Simulation summary

When Si(NH2)2F2 in C2/m is calculated with BSE on r2SCAN, the N K-edge linear dichroism is 7.95 Mb and the energy of the first N K-edge peak below the conduction band minimum (BSE) is 1.2 eV.

We ran DFT-r2SCAN on Fe8Ir in R-3 and found that its median-to-maximum ratio of the plasma frequencies along the three principal axes is 0.95, its α_sol (flat surface) is 39 %, its luminous transmittance in daylight (10 nm film) is 23 %, its quasi-static Q_LSPR (−ε1/ε2) at 633 nm is 0.16, its reflectance R at λ = 633 nm is 58 % and its reflectivity difference ΔR between polarisations at λ = 633 nm is 0 points.

We ran DFT-r2SCAN on Hg6Tl in P4/mmm, tetragonal and found that its formation enthalpy is 0.00 eV/atom.

We ran DFT-r2SCAN on disodium sulfite (0001) in P-3, trigonal (remark: may be polar) and found that its E_surf is 0.80 J/m2.

We ran r2SCAN+rVV10 on NaInCl3 in R3, rhombohedral and found that its net magnetization is 0.00 μB/atom.

We ran r2SCAN+DMFT at 600 K with a fixed double counting, paramagnetic, from the conductivity under 0.5 eV on Fe6GaAl5 in Cmmm, orthorhombic and found that its plasma energy from the DMFT conductivity integrated up to 0.5 eV is 4.25 eV.

We ran DFT-r2SCAN on c-boron monoarsenide and found that its high-frequency dielectric constant ε∞ (r2SCAN) is 9.32.

We ran Boltzmann equation in r2SCAN+rVV10 on GdAgTe2 in P-42_1m, tetragonal (temperature: 300) (remark: without scattering by spins) and found that its r²SCAN+rVV10 κl,avg at T = 300 K is 1.15 W/(m K), its lattice thermal conductivity along the least conductive direction at 300 K (BTE, r2SCAN) is 1.14 W/(m K) and its lattice thermal conductivity anisotropy ratio κ_max/κ_min at 300 K (BTE, r2SCAN) is 1.01.

We ran DFT-r2SCAN on Ag2HgGeSe3S (11-1) in Cm, monoclinic (remark: perhaps lowered by a distortion) and found that its E_surf is 0.28 J/m2.

When bismuth sulphide in R-3m, rhombohedral is calculated with r2SCAN+D4, the incompressibility is 33 GPa. Experimentally, Bi2S3 (Pnma) has a bulk modulus of 36.6 GPa.

When ordered Hf0.875Zr0.125O2 in P-1, triclinic is calculated with DFT-HSE06, the calculated fundamental gap including spin–orbit effects is 5.59 eV.

When ordered ZnTe0.75Se0.25 in P-43m, cubic is calculated with DFT-HSE06, the calculated band gap is 1.98 eV.

When rock-salt indium mononitride (100) in Fm-3m, cubic is calculated with DFT-r2SCAN, the electron work function is 4.30 eV.

We ran DFT-r2SCAN on the (21-30) surface of SrLa4Si3O13 in P63 and found that its E_surf is 1.38 J/m2.

We ran r2SCAN+rVV10 on InSbSe3 in P21/m and found that its lattice thermal conductivity along the a axis at 300 K from the Boltzmann transport equation with r2SCAN is 0.83 W/(m K), its κph(300 K) parallel to b from the Peierls–Boltzmann equation at the r²SCAN level is 1.35 W/(m K), its c-axis lattice thermal conductivity at 300 K from the Boltzmann transport equation with r2SCAN is 0.92 W/(m K), its phonon mean free path at 50% cumulative lattice thermal conductivity at 300 K (BTE, r2SCAN) is 13.0 nm, its isotopically pure average lattice thermal conductivity at 300 K (r2SCAN, BTE) is 1.03 W/(m K) and its four-phonon scattering rate of heat-carrying phonons normalized to their total rate at 300 K (Boltzmann equation, r2SCAN functional) is 9.0 %.

When Ti2GaSi3 in Amm2, orthorhombic is calculated with DFT-r2SCAN, the phonon-limited resistivity at 300 K along the most conductive direction (r2SCAN, with any spin-orbit correction) is 11.19 μΩ cm.

We ran DFT-r2SCAN on NiPdGe in P4/nmm, tetragonal and found that its phonon-limited resistivity at 300 K along the most conductive direction (r2SCAN, with any spin-orbit correction) is 11.38 μΩ cm.

We ran DFT-r2SCAN on Y2Hf2O5Se2 in I4/mmm and found that its shear modulus is 57 GPa and its Young's modulus of elasticity is 148 GPa.

We ran r2SCAN+U with the gap of HSE06, with independent particles on ZnNiGe2O6 in C2/c, monoclinic and found that its optical constant k of the film at 365 nm is 0.00 and its film refractive index at 365 nm is 1.99.

When Cu2AsS3 in Cmc2_1, orthorhombic is calculated with DFT-r2SCAN, the net magnetization is 0.00 μB/atom.

When geikielite (magnesium titanium trioxide) is calculated with HSE06+D3, the calculated band gap is 5.42 eV. In the lab, MgTiO3 (R-3) shows a band gap of 3.7 eV (geikielite).

When CaBeO2 (100) in P2_12_12_1, orthorhombic is calculated with DFT-r2SCAN, the E_surf is 0.90 J/m2.

We ran r2SCAN+U, with independent particles on IrVO5 in C2/c, monoclinic (gap: HSE06, wavelength: 339, period: 137, width: 41, height: 205) and found that its film refractive index at 339 nm is 2.15 and its optical constant k of the film at 339 nm is 1.32.

When Sr3Fe2O5 in Immm, orthorhombic is calculated with DFT-r2SCAN, the calculated band gap is 0.81 eV.

We ran r2SCAN+rVV10 on Sr3Ag6Sn5 in Immm, orthorhombic and found that its density is 7.40 g/cc, its formation energy ΔEcp relative to the most competing phases is 7 meV/atom, its E_coh per atom is 3.41 eV/atom and its DOS at EF is 0.43 per eV per atom.

We ran r2SCAN+rVV10 on zincblende magnesium telluride (331) (remark: may be polar) and found that its E_surf is 0.65 J/m2.

We ran DFT-r2SCAN on Heusler Fe2TiGa (100) and found that its E_surf is 1.93 J/m2.

When CdBeSe2 in Pna2_1, orthorhombic is calculated with AMSET without the carriers' screening of phonons (r2SCAN's bands fitted to HSE06's, with spin-orbit coupling), the relative contribution of polar optical phonons to electron scattering in the pure crystal at 600 K is 97 %, the thermoelectric power factor (PF) anisotropy ratio, best/worst axis, with electron doping optimised for the best axis (AMSET, T = 600 K) is 1.5, the peak n-type thermoelectric power factor S²σ at 600 K along the most favorable axis, from AMSET is 4.2 μW/(cm K²), the electron conductivity σn at 600 K (10¹⁹ electrons/cm³, AMSET) is 97 S/cm and the AMSET-calculated mobility at 600 K for an electron concentration of 10¹⁹ cm⁻³ is 60 cm² V⁻¹ s⁻¹.

When the (211) surface of ErNi4P2 in P42/mnm (no spin) is calculated with DFT-r2SCAN, the E_surf is 1.67 J/m2.

When Li2MnCrO4 in C2/m is calculated with DFT-r2SCAN, the incompressibility is 115 GPa.

We ran r2SCAN+rVV10 on the (111) surface of antifluorite K2O in Fm-3m and found that its E_surf is 0.32 J/m2.

We ran r2SCAN+D3, from the elastic constants on ordered CdTe0.5Se0.5 in R3m, rhombohedral and found that its polycrystalline longitudinal sound velocity is 3.40 km s⁻¹, its polycrystalline transverse sound velocity is 1.58 km s⁻¹ and its elastic Debye temperature is 166 K.